Calculated properties

Within transition-state theory on HSE06-D3(BJ)//r2SCAN+rVV10, tetrakis(dimethylamido)titanium adsorbed on a full inhibitor layer of acetic acid (bound by AcOH + OH* → C2H3O2* + H2O; 3.4 per nm²), less one molecule per cell, on amorphous SiO2 with 4.1 OH per nm² (1.45 nm² cell, gas at 10 Pa) (remark: not checked against measurements; one patch of a glass that a learned potential made; the slab has a lower form; with estimated vibrations) is found to have a log10(θ) at adsorption-desorption equilibrium for the intact molecule, 250 °C, reactions ignored of -7.5.

Within transition-state theory on r2SCAN+rVV10, HfCl4 adsorbed on a full inhibitor layer of benzaldehyde (bound by benzaldehyde → C7H5O* + ½ H2; 2.5 per nm²), less one molecule per cell, on clean ruthenium (0001) surface (A = 1.57 nm², P = 10 Pa) (remark: not checked against measurements; with estimated vibrations) is found to have a log10(θ) at adsorption-desorption equilibrium for the intact molecule, 250 °C, reactions ignored of 0.0.

P-toluidine adsorbed on clean (100) surface of TiN (A = 1.16 nm², P = 10 Pa) was studied in transition-state theory on rev-vdW-DF2//r2SCAN+rVV10 (remark: not checked against measurements), where its log10(θ) at adsorption-desorption equilibrium for the intact molecule, 250 °C, reactions ignored equals -2.4.

3-hexyne adsorbed on β-Si3N4(0001) with 6.0 OH and 6.0 NH per nm² (1.50 nm² cell, gas at 10 Pa) was studied in transition-state theory on ωB97M-V//r2SCAN+rVV10 (remark: not checked against measurements; the slab has a lower form), where its log10(θ) at adsorption-desorption equilibrium for the intact molecule, 250 °C, reactions ignored equals -6.9.

Methoxo(methyl)bis(methylcyclopentadienyl)hafnium adsorbed on a full inhibitor layer of butylphosphonic acid (bound by BuPO3H2 + OH* → PC4H10O3* + H2O; 3.3 per nm²) on amorphous HfO2 with 6.7 OH per nm² (1.19 nm² cell, gas at 10 Pa) was studied in transition-state theory on r2SCAN+rVV10 (remark: not checked against measurements; one patch of a glass that a learned potential made; with estimated vibrations), where its log10(θ) at adsorption-desorption equilibrium for the intact molecule, 250 °C, reactions ignored equals -7.0.

Bis(cyclopentadienyl)cobalt adsorbed on amorphous Al2O3 with 7.2×10¹⁴ OH/cm² (A = 1.11 nm², P = 10 Pa) was studied in transition-state theory on optB88-vdW//r2SCAN+rVV10 (remark: not checked against measurements; one patch of a glass that a learned potential made; the slab has a lower form), where its log10(θ) at adsorption-desorption equilibrium for the intact molecule, 250 °C, reactions ignored equals -4.0.

Tetrakis(dimethylamido)hafnium adsorbed on a full inhibitor layer of acetylacetone (enol) (bound by Hacac → C5H7O2* + ½ H2; 2.7 per nm²) on clean tungsten (110) surface (A = 1.48 nm², P = 10 Pa) was studied in transition-state theory on rev-vdW-DF2//r2SCAN+rVV10 (remark: not checked against measurements; with estimated vibrations), where its log10(θ) at adsorption-desorption equilibrium for the intact molecule, 250 °C, reactions ignored equals -9.9.

Within transition-state theory on rev-vdW-DF2//r2SCAN+rVV10, MoO2Cl2 adsorbed on a full inhibitor layer of butanethiol (bound by BuSH + OH* → C4H9S* + H2O; 3.1 per nm²), less one molecule per cell, on amorphous Ta2O5 with 4.7×10¹⁴ OH/cm² (A = 1.27 nm², P = 10 Pa) (remark: not checked against measurements; one patch of a glass that a learned potential made; the slab has a lower form; with estimated vibrations) is found to have a log10(θ) at adsorption-desorption equilibrium for the intact molecule, 400 °C, reactions ignored of -8.0.

Within transition-state theory on rev-vdW-DF2//r2SCAN+rVV10, Mo(CO)6 adsorbed on a full inhibitor layer of pyrrole (bound by pyrrole → C4H4N* + ½ H2; 4.6 per nm²), less one molecule per cell, on clean molybdenum (110) surface (A = 1.54 nm², P = 10 Pa) (remark: not checked against measurements; with estimated vibrations) is found to have a log10(θ) at adsorption-desorption equilibrium for the intact molecule, 250 °C, reactions ignored of -12.1.